When Sr$_{3}$CdPdO$_{6}$ (strontium cadmium palladium oxide) (space group R$\bar{3}$c, No. 167) is calculated with DFT (r2SCAN), the basal-plane hole effective mass is 4.2 m_e and the effective hole mass along the crystallographic c axis is 1.2 m_e.
We ran r2SCAN+rVV10 on C26H30Cl2F2N4O2Pd (space group P-1) and found that its effective hole mass parallel to a is 4.9 m_e.
We ran r2SCAN+U on Bi2NiTiO6 (space group P21/c) and found that its hole effective mass at 16° from the normal to the ab plane is 1.6 m_e, its b-axis hole effective mass is 2.1 m_e and its hole effective mass at 16° from the a axis is 2.8 m_e.
When K2BaCr2O8 (space group R-3m) is calculated with DFT (r2SCAN), the basal-plane hole effective mass is 2.4 m_e.
When AlSiTe3 (space group P-31m) is calculated with r2SCAN+rVV10, the basal-plane hole effective mass is 0.42 m_e and the effective hole mass along the crystallographic c axis is 1.4 m_e.
When C$_{14}$H$_{14}$CdCl$_{2}$N$_{2}$O (space group P$\bar{1}$, No. 2) is calculated with r2SCAN+rVV10, the effective mass of holes in a direction inclined at 12° to [1$\bar{1}$1] is 2.0 m_e and the hole effective mass m$_{h}$* at 17° from the (100) normal is 2.5 m_e.
We ran r2SCAN+rVV10 on BSeF (space group P3m1, No. 156) and found that its basal-plane hole effective mass is 0.37 m_e and its effective hole mass along the crystallographic c axis is 26 m_e.
When C$_{13}$H$_{17}$ClN$_{2}$O$_{3}$S (space group P$\bar{1}$, No. 2) is calculated with r2SCAN+rVV10, the hole effective mass at 2° from the b axis is 5.1 m_e.
When Li$_{3}$PmTm$_{2}$Te$_{6}$ (lithium promethium thulium telluride) (space group C2/m, No. 12) is calculated with r2SCAN+rVV10, the hole effective mass m$_{h}$* normal to the (001) plane is 0.31 m_e, the b-axis hole effective mass is 1.0 m_e and the effective hole mass parallel to a is 1.0 m_e.
When C$_{24}$H$_{8}$ (space group Cmc2$_{1}$, No. 36) is calculated with r2SCAN+rVV10, the effective hole mass along the crystallographic c axis is 2.3 m_e, the effective hole mass parallel to a is 6.7 m_e and the b-axis hole effective mass is 6.8 m_e.
When Ti3NbO8 (space group Cmc21) is calculated with r2SCAN+U, the effective hole mass parallel to a is 1.6 m_e, the b-axis hole effective mass is 2.2 m_e and the effective hole mass along the crystallographic c axis is 22 m_e.
We ran r2SCAN+rVV10 on MgSbS$_{2}$I (space group C2/m, No. 12) and found that its effective mass of holes in a direction inclined at 4° to [101] is 0.52 m_e, its b-axis hole effective mass is 0.77 m_e and its effective mass of holes in a direction inclined at 12° to [10$\bar{1}$] is 4.0 m_e.
We ran r2SCAN+rVV10 on CuK$_{4}$RbO$_{2}$Se (space group P4/mmm, No. 123) and found that its basal-plane hole effective mass is 3.7 m_e and its effective hole mass along the crystallographic c axis is 21 m_e.
When ZnNi$_{4}$O$_{5}$ (zinc nickel oxide) (space group C2/m, No. 12) is calculated with r2SCAN+U, the b-axis hole effective mass is 0.65 m_e and the hole effective mass at 6° from the a axis is 9.5 m_e.
When CrAlP (chromium aluminum phosphide) (space group I4mm, No. 107) is calculated with DFT (r2SCAN), the basal-plane hole effective mass is 0.53 m_e.
When KCaCuCl$_{4}$ (potassium calcium copper chloride) (space group P2$_{1}$/m, No. 11) is calculated with r2SCAN+rVV10, the b-axis hole effective mass is 1.6 m_e and the hole effective mass at 5° from the a axis is 18 m_e.
When GeSi$_{2}$Se$_{6}$ (space group C2/c, No. 15) is calculated with r2SCAN+rVV10, the hole effective mass m$_{h}$* at 9° from the (100) normal is 0.67 m_e, the b-axis hole effective mass is 0.94 m_e and the m$_{h}$* (9° from c) is 3.9 m_e.
When SrCa2PbSe4 (space group P2/m) is calculated with r2SCAN+rVV10, the effective mass of holes in a direction inclined at 9° to [101] is 0.47 m_e, the b-axis hole effective mass is 0.94 m_e and the effective mass of holes in a direction inclined at 9° to [10$\bar{1}$] is 5.8 m_e.
We ran r2SCAN+rVV10 on BaUTe6 (space group P21/c) and found that its effective hole mass along the crystallographic c axis is 0.97 m_e and its b-axis hole effective mass is 24 m_e.
When Sr$_{2}$PdO$_{8}$H$_{8}$ (space group P2$_{1}$/c, No. 14) is calculated with DFT (r2SCAN), the effective hole mass parallel to a is 6.0 m_e, the b-axis hole effective mass is 25 m_e and the hole effective mass m$_{h}$* normal to the (001) plane is 48 m_e.
When CsAgS (cesium silver sulfide) (space group Cmcm, No. 63) is calculated with r2SCAN+rVV10, the effective hole mass along the crystallographic c axis is 0.86 m_e, the effective hole mass parallel to a is 0.92 m_e and the b-axis hole effective mass is 4.3 m_e.
We ran DFT (r2SCAN) on ZrTlFr$_{2}$OF$_{5}$ (space group I4mm, No. 107) and found that its basal-plane hole effective mass is 11 m_e and its effective hole mass along the crystallographic c axis is 0.40 m_e.
When Tl$_{2}$InTaCl$_{8}$ (thallium indium tantalum chloride) (space group P2/m, No. 10) is calculated with r2SCAN+rVV10, the b-axis hole effective mass is 0.23 m_e, the effective mass of holes in a direction inclined at 14° to [101] is 3.0 m_e and the hole effective mass m$_{h}$* at 21° from the (100) normal is 22 m_e.
We ran DFT (r2SCAN) on K$_{2}$Ni$_{3}$Se$_{4}$ (potassium nickel selenide) (space group Fddd, No. 70) and found that its effective hole mass parallel to a is 0.99 m_e and its b-axis hole effective mass is 1.0 m_e.
When YAuTe2 (space group P-421m) is calculated with r2SCAN+rVV10, the basal-plane hole effective mass is 0.34 m_e and the effective hole mass along the crystallographic c axis is 0.42 m_e.
We ran r2SCAN+rVV10 on RbLuFeS$_{3}$ (rubidium lutetium iron sulfide) (space group P2$_{1}$/m, No. 11) and found that its hole effective mass at 18° from the normal to the ab plane is 6.7 m_e, its b-axis hole effective mass is 8.5 m_e and its hole effective mass at 18° from the a axis is 32 m_e.
We ran DFT (r2SCAN) on Ba$_{2}$B$_{5}$O$_{9}$Cl (space group Pnn2, No. 34) and found that its b-axis hole effective mass is 15 m_e, its effective hole mass parallel to a is 17 m_e and its effective hole mass along the crystallographic c axis is 42 m_e.
We ran DFT (r2SCAN) on alpha-YSF and found that its basal-plane hole effective mass is 0.50 m_e and its effective hole mass along the crystallographic c axis is 7.8 m_e.
When TiF$_{4}$ (titanium fluoride) (space group C2/c, No. 15) is calculated with r2SCAN+rVV10, the hole effective mass at 6° from the a axis is 5.1 m_e, the b-axis hole effective mass is 6.5 m_e and the hole effective mass at 6° from the normal to the ab plane is 28 m_e.
We ran DFT (r2SCAN) on Ag2PbP2O7 (space group P-1) and found that its hole effective mass m$_{h}$* at 8° from the (100) normal is 3.8 m_e, its hole effective mass at 8° from the b axis is 7.7 m_e and its hole effective mass at 7° from the normal to the ab plane is 22 m_e.
We ran DFT (r2SCAN) on TmAgHfS$_{4}$ (thulium silver hafnium sulfide) (space group Imma, No. 74) and found that its effective hole mass parallel to a is 0.28 m_e, its effective hole mass along the crystallographic c axis is 0.77 m_e and its b-axis hole effective mass is 2.3 m_e.
When Na$_{2}$LiMoCl$_{6}$ (sodium lithium molybdenum chloride) (space group R3, No. 146) is calculated with r2SCAN+U, the basal-plane hole effective mass is 2.7 m_e and the effective hole mass along the crystallographic c axis is 2.3 m_e.